Computed values

Crystal & Symmetry & Case & Theory & Remark & Result \\
\hline
Al$_2$O$_3$/In$_{0.5}$Ga$_{0.5}$As(001) with the substrate ending in a cation plane & - & O atom (bonded to 3 Al at 1.77 to 1.80 Å; 2.3 Å from the defect's centre; 2.7 Å into the amorphous Al2O3 from the interface) at an O vacancy (charge 0; 1.7 Å into the amorphous Al2O3 from the interface) in a stack & r2SCAN ΔSCF on HSE06 geometries & atoms' shifts narrowly missed their lab check; one small model of the interface; the alloy is an ordered stand-in; includes a wider rearrangement of the stack; its carriers may lie in a trap of the stack's own & defect-induced shift in the O 1s binding energy of the same atom 1.52 eV \\
bixbyite scandium sesquioxide & - & silver interstitial & r2SCAN with HSE06 band edges & a further charge may be stable; a lower state may be missing; the guest may have taken a host atom's site & lower limit of the stable charge states -1 e \\
zirconium boride (ZrB$_2$) & P6/mmm & one F atom captured by the B monovacancy, F with 3 Zr and 4 B neighbors & PBEsol on rescaled r2SCAN geometries & not checked against measurements & binding energy of interstitial fluorine to the vacancy excluding ZPE (positive for attraction) 3.39 eV; F–vacancy binding energy (relative to interstitial F, positive for attraction, with r2SCAN ZPE correction) 3.39 eV \\
clean Ge(100)-p(2×2) with buckled dimers & - & one impact of a neutral 50 eV Ar atom, perpendicular impact 0.1 Å from the middle of the biggest gap between the top atoms, trajectory 1.88 Å from Ge 1.6 Å under the top and 0.26 Å from Ge 3.0 Å under the top, substrate T = 0 K & RPBE on r2SCAN geometries & not checked against measurements; not converged with the k-mesh; one trajectory, not a mean; too near zero to tell its sign & permanent energy change of the relaxed substrate and any sputtered or scattered species at rest, referenced to the unbombarded substrate and free projectile 0.43 eV \\
Si$_{0.5}$Ge$_{0.5}$(100)-(2×1), with one F on each dimer atom & - & etch step F(g) → F (on the site's own Si), with the surface's Si-Si parted (the first reaction of F• near the Si-Ge dimer bond of (*GeF)(*Si)2SiF), before the step the site Si has bonds of 1.59 (to F), 2.35 and 2.36 (to Si) and 2.47 Å (to Ge), 1.22 nm² slab cell & r2SCAN+rVV10 & this method missed its lab check on barriers; a barrierless path may exist; a lower path may exist; another bond may react more easily; its electronic state is in doubt; one random arrangement of the alloy; semilocal DFT tends to lower or remove radicals' barriers; the etchant has already bound at the start; the saddle covers only part of the step; the saddle may be that of another motion & energy barrier for the back reaction 0.87 eV \\
NbC & Fm-3m & interstitial Zn & optB86b-vdW on r2SCAN geometries & not checked against measurements & solution energy of Zn relative to bulk Zn 7.08 eV \\
amorphous HfO2 on amorphous In2O3 & - & In atom (bonded to 5 O at 2.13 to 2.23 Å; 4.7 Å from the defect's centre; 6.1 Å into the amorphous In2O3 from the other interface) at N on O's site with added H (charge +6; 4.6 Å into the amorphous In2O3 from the interface) in a stack & r2SCAN ΔSCF on HSE06 geometries & atoms' shifts narrowly missed their lab check; one small model of the interface; includes a wider rearrangement of the stack; an unsure alignment; atoms move off their sites & E$_B$ − ⟨E$_B$⟩ for In 3d (average taken inside the amorphous In$_2$O$_3$ without the defect) 0.82 eV \\
magnesium monoxide (MgO) & - & nitrogen-gallium pair (N$_\text{O}$–Ga$_\text{Mg}$), charge +1, spin 1/2, about C2v symmetry, nucleus: O with 6 Mg at 2.08 to 2.12 Å, 3.01 Å from the atom with the most spin, mean of 2 alike & DD-PBE0 on HSE06 geometries & - & isotropic part of the ¹⁷O hyperfine tensor 1.50 MHz; axial component of the ¹⁷O hyperfine tensor, (A∥ − A$_{iso}$)/2 -0.11 MHz; ¹⁷O quadrupolar coupling constant C$_Q$ 0.34 MHz; spin density integrated over the atom's Voronoi cell -0.002 electrons \\
pre-reaction complex of the gas-phase protolysis Ti(OH)Br$_3$ + H$_2$O → Ti(OH)$_2$Br$_2$ + HBr & - & total electron spin 0 & ωB97X-D3(BJ) & - & entropy relative to the separated reactants at 298 K and 1 bar -140.6 J/(mol K); sum of Hirshfeld charges on the atoms of the first reactant -0.18 e \\
amorphous indium gallium zinc oxide with an atomic ratio of In:Ga:Zn = 1:3:2 & - & without defects & r2SCAN with semicore states & such values missed their lab check; a learned potential made the glass & mean size of the quadrupole coupling C_Q of ⁶⁷Zn, highest of 8 quenched samples 24.4 MHz; 1σ spread of the average magnitude of the ⁶⁷Zn nuclear quadrupole coupling constant (C_Q) over 8 quenched structures 1.2 MHz; mean size of the quadrupole coupling C_Q of ⁷¹Ga, mean over 8 quenched samples 17.5 MHz; average magnitude of the ⁷¹Ga quadrupole coupling constant C_Q, minimum of 8 quenched samples 15.6 MHz; mean size of the quadrupole coupling C_Q of ⁷¹Ga, highest of 8 quenched samples 19.6 MHz; 1σ spread of the average magnitude of the ⁷¹Ga nuclear quadrupole coupling constant (C_Q) over 8 quenched structures 1.2 MHz \\
fluorinated bixbyite Y2O3(111), with 3.1 F per nm² & - & reaction YH* + 2 F* → Y vacancy + YHF2(g) at a top Y atom (originally bonded to 3 O and 3 F), 1.94 nm² cell & rev-vdW-DF2//r2SCAN+rVV10 & not checked against measurements & desorption energy of the etching product 7.85 eV \\
amorphous indium gallium oxide with an atomic In:Ga ratio of 2:1 & - & O atom (neighbours Ga at 1.84 Å (which has 4 O), In at 2.10 Å (5 O), In at 2.11 Å (5 O)), pristine, quenched model 8 & r²SCAN & not checked against measurements; a learned potential made the glass & initial-state contribution to the O 1s binding energy shift from the average over O atoms in the defect-free film -0.04 eV \\
hydroxylated rutile SnO2(110), with 4.7 terminal OH and 4.7 bridging OH per nm² & - & reaction O-H* + Sn(OtBu)4 → O-Sn(OtBu)3* + tBuOH (first ligand exchange), 1.29 nm² cell & r2SCAN+rVV10 & not checked against measurements; crowded by its periodic images; sensitive to the slab's thickness & adsorption energy before reaction, E(adsorbed) − E(separated) -1.21 eV \\
wurtzite AlN with Hf on 6.25% of the cation sites and compensating vacancies on 2.08% of the cation sites & - & (0001) film at +2% biaxial strain, one quasi-random Al44Hf3N48 cell, lowest unconstrained path found for polarization reversal in 48 formula units & HSE06 on r2SCAN+rVV10 geometries & - & calculated band gap E$_g$ (at the transition state) 3.69 eV \\
bare monoclinic HfO2(-111) & - & reaction ZnEt2 → ZnEt* + Et* (dissociative adsorption), 1.31 nm² cell & r2SCAN+rVV10 & - & newly formed Zn–O bond distance in the final state 1.83 Å; newly formed C–Hf bond distance in the final state 2.27 Å \\
hexagonal lanthanum sesquioxide & - & substitutional zirconium impurity at the lanthanum site, charge 0, spin 1/2, about Cs symmetry, nucleus: Zr with 5 O at 2.06 to 2.17 Å, part of the defect and with the most spin & HSE & hardly checked against measurements for such a metal; this charge is never the stable one; much of the isotropic part may be the PAW potential's error; the isotropic part is numerically unsure by about 3 MHz; the orbital term is left out, and may be large; the isotropic part lacks core polarization & zirconium-91 principal hyperfine coupling (smallest in magnitude) -38.7 MHz; A(⁹¹Zr) principal value (middle in magnitude) -40.4 MHz; ⁹¹Zr hyperfine interaction tensor eigenvalue of greatest magnitude -60.4 MHz \\
*HfHCl$_2$ → *HfHCl + *Cl on the Hf/N-terminated HfN(100) facet & - & - & r2SCAN+rVV10//rev-vdW-DF2 & the same calculation in rev-vdW-DF2 missed its lab check & activation energy (E$_a$) relative to the adsorbed reactant state 0.71 eV \\
hexagonal germanium(IV) oxide & - & vacancy-fluorine pair (V$_\text{Ge}$–F$_\text{O}$), charge state -3 & r²SCAN & - & Bader effective charge of an individual O atom at a distance of 6.1 Å from the defect center -1.26 e \\
wz-AlN:Zn,Ge with 4.17% Zn and 4.17% Ge as percentages of all cation sites & - & no applied stress, one quasirandom Al$_{44}$Zn$_2$Ge$_2$N$_{48}$ supercell, single-domain homogeneous reversal by way of the h-BN-type structure & r²SCAN & not checked against measurements & activation barrier for ferroelectric switching 264.4 meV per formula unit; energy offset of the reversed-polarization state from the starting state, without dopant migration 1.8 meV per formula unit; half of the polarisation reversal 2P_s along the c-axis 135.1 μC cm⁻² \\
amorphous In-Ga-Zn oxide (In:Ga:Zn = 3:2:1) & - & O atom (bonded to 2 In and 1 Ga; to 2 In, 1 Ga and 1 Zn without the defect; 3.64 Å from the defect) at interstitial H (charge -1; as a hydroxyl; nearest metals Ga at 2.3 Å, Ga at 2.5 Å, In at 2.6 Å, In at 3.1 Å and In at 3.2 Å) & r²SCAN & not checked against measurements; a learned potential made the glass; metals trap two of the electrons, and in HSE06 such forms are almost never as stable as charge +1; includes a lasting rearrangement of the glass; without the cell's charged background, about 0.2 eV higher per unit of positive charge; with the core hole its sign may differ & initial-state contribution to the O 1s binding energy shift from the average over O atoms in the defect-free film -0.17 eV; O 1s binding energy shift in the initial-state approximation, relative to the same atom without the defect 0.03 eV \\
hydrogen transfer to the surface (Si$_2$H$_6$* → SiH$_3$SiH$_2$* + H*) on Si-terminated TaSi$_2$(10$\bar{1}$2) with an initial Si adatom density of 11.8 nm⁻² & - & A = 1.53 nm² & r2SCAN+rVV10//rev-vdW-DF2 & the same calculation in rev-vdW-DF2 missed its lab check on clean surfaces' barriers; it binds differently on the clean surface; the clean surface's value is doubtful & E$_{TS}$(covered) − E$_{TS}$(clean), both relative to the gas phase 1.54 eV \\
amorphous indium zinc oxide with an atomic In:Zn ratio of 1:1 & - & Zn atom (bonded to 4 O; 3.30 Å from the defect) at interstitial H (charge -1; as H on metal; nearest metals Zn at 1.6 Å, In at 1.9 Å, Zn at 2.2 Å, In at 3.2 Å and In at 3.2 Å) & r²SCAN & not checked against measurements; a learned potential made the glass; usually not the lowest form at this charge; without the cell's charged background, about 0.2 eV higher per unit of positive charge; with the core hole its sign may differ & initial-state contribution to the Zn 1s binding energy shift from the average over Zn atoms in the defect-free film -0.01 eV; Zn 1s binding energy shift in the initial-state approximation, relative to the same atom without the defect -0.13 eV \\
β-Ga2O3 & C2/m & Li on Ga's site next to Ti on Ga's site, charge +2, spin 3/2, on the Ga site with 4 O at a mean 1.84 Å and the Ga site with 6 O at a mean 2.00 Å, about Cs symmetry, nucleus: Ti with 6 O at 1.88 to 2.13 Å, part of the defect, 3.65 Å from the atom with the most spin & HSE & transition-metal guests' couplings missed their lab check; the ground state is unsure & principal value of A(⁴⁷Ti) with the smallest magnitude -0.05 MHz; ⁴⁷Ti hyperfine matrix eigenvalue with the second-largest absolute value 0.07 MHz; largest-magnitude principal value of the ⁴⁷Ti hyperfine tensor 0.09 MHz; core-polarization contribution to the ⁴⁷Ti isotropic hyperfine coupling -0.02 MHz \\
amorphous gallium zinc oxide with an atomic Ga:Zn ratio of 5:1 & - & O atom (bonded to 3 Ga; 2.79 Å from the defect) at an O vacancy holding two H (charge 0; as two H on metals; the missing O was bonded to 3 Ga; nearest metals Ga at 1.9 Å, Ga at 2.1 Å, Ga at 2.6 Å, Ga at 3.0 Å and Ga at 3.4 Å) & r²SCAN & not checked against measurements; a learned potential made the glass; with the core hole its sign may differ & initial-state contribution to the O 1s binding energy shift from the average over O atoms in the defect-free film -0.36 eV; O 1s binding energy shift in the initial-state approximation, relative to the same atom without the defect -0.28 eV \\
a-Ta$_2$O$_5$ (4.7 OH/nm²) & - & etch step *Ta + *OH + HI(g) → *Ta-I + H2O(g) (HI turning OH into H2O), before the step the site Ta has bonds to O of 1.86, 1.90, 1.93, 1.97, 2.16 and 2.17 Å, 1.27 nm² slab cell & r2SCAN+rVV10 & one patch of a glass that a learned potential made; the surface is metastable, as it has a lower form & slab HOMO energy vs. vacuum before the reaction step -6.64 eV; vacuum-aligned LUMO level of the starting slab -2.91 eV; top of the slab's occupied states relative to vacuum at the end of the step, with any evolved gas removed -6.75 eV; E$_{LUMO}$ − E$_{vac}$ of the slab (after the step, any gaseous product desorbed) -3.58 eV \\
amorphous gallium zinc oxide with an atomic Ga:Zn ratio of 2:1 & - & O atom (neighbours Ga at 1.87 Å (which has 4 O), Ga at 1.89 Å (4 O), Ga at 2.04 Å (5 O); 3.32 Å from the defect) at an O vacancy with one H 2.5 Å away (charge -1; as H on metal; the missing O was bonded to 2 Ga and 2 Zn; the metals nearest to the vacant site are Zn at 1.6 Å, Ga at 2.1 Å, Ga at 2.2 Å, Zn at 2.4 Å and Ga at 3.6 Å) & r2SCAN ΔSCF & not checked against measurements; a learned potential made the glass; metals trap two of the electrons; without the cell's charged background, about 0.2 eV higher per unit of positive charge & O 1s core-level shift (CLS) from the mean O binding energy in the pristine film 0.06 eV \\
cleavage of SiH$_2$Cl$_2$* into SiHCl$_2$* + H* on a Mo$_3$Si(110) slab terminated by Si and pre-covered by 3.7 N(CH$_3$)$_2$ per nm² & - & A = 1.35 nm² & harmonic transition-state theory on RPBE//rev-vdW-DF2 & the layer rearranges into a higher form than its reference, and a lower one may exist; the search may have missed a lower arrangement of the layer & log10 k$_{fwd}$ (s⁻¹) at 200 °C 7.1; log10 k$_{fwd}$ (s⁻¹) at 300 °C 8.2; log10 k$_{fwd}$ (s⁻¹) at 400 °C 9.0; 300 °C reverse rate constant per site at unit coverages, log10(k/s⁻¹) 13.1; log10 of the reactive sticking probability at 300 °C, assuming no blocking by the layer -7.4 \\
bulk solid Cr$_2$O$_3$ & R-3c & etch reaction 1/2 Cr2O3(s) + 3 CH3COOH(g) → Cr(CH3COO)3(g) + 1.5 H2O(g) & RPBE//r2SCAN+rVV10 & only r2SCAN+rVV10 has a lab check's verdict; the last uptake includes an O atom's return to its site & overall reaction energy, normalized per atom removed 0.01 eV \\
3C-carborundum & F$\bar{4}$3m & substitutional nickel impurity at the silicon site, 3C polytype, charge -1, spin 3/2, about Td symmetry, nucleus: Si with 4 C at 1.88 to 1.89 Å, 6.16 Å from the atom with the most spin, mean of 12 alike & HSE & the isotropic part lacks core polarization & A$_{iso}$(²⁹Si) -0.38 MHz; anisotropic ²⁹Si hyperfine constant b (A∥ = a + 2b) -0.16 MHz \\
amorphous InGaZnO4 with 6.9 OH per nm² & - & band of the antisymmetric Ga-O stretch of OH bonded to Ga and W (mixed with the skeletal bend at W bonded to four F and three O; symmetric W-O stretch of OH bonded to Ga and W; one mode per cell) at the reacting site after the step O-WF5* + H2O → O-WF4(OH)* + HF (earlier: WF6 binds at O-H and loses F as HF), 1.2 nm² cell & GGA-PBEsol & such values missed their lab check in r2SCAN+rVV10; one small patch, and a learned potential made the glass; the product may have lower forms & harmonic frequency 474 cm-1 \\
amorphous In-Ga-Zn oxide (In:Ga:Zn = 3:1:1) & - & O atom (bonded to 2 In and 1 Ga; 1.75 Å from the defect) at interstitial H (charge +1; as a hydroxyl; nearest metals In at 2.6 Å, Ga at 2.7 Å, In at 2.7 Å, In at 2.9 Å and In at 3.0 Å) & r²SCAN & not checked against measurements; a learned potential made the glass; without the cell's charged background, about 0.2 eV higher per unit of positive charge; with the core hole its sign may differ & initial-state contribution to the O 1s binding energy shift from the average over O atoms in the defect-free film 0.25 eV; O 1s binding energy shift in the initial-state approximation, relative to the same atom without the defect 0.42 eV \\
MFM capacitor at V = 0 (film: Pca21 ZrO$_2$ (111), both electrodes: Ru (0001)) & - & 6 cation planes thick, hcp Ru strained to fit the film, abrupt single-domain model, polarization counted from cubic fluorite, with 1/2 O removed for each outermost cation at its top interface & r2SCAN+rVV10 & not checked against measurements & change in mean electron barrier of both interfaces on polarization reversal (P$_{up}$ − P$_{down}$) -0.14 eV; ΔE (P$_{up}$ state minus P$_{down}$ state) -0.11 J m⁻²; first-order estimate of the voltage applied to the top electrode for equal stability of both polarities 0.16 V \\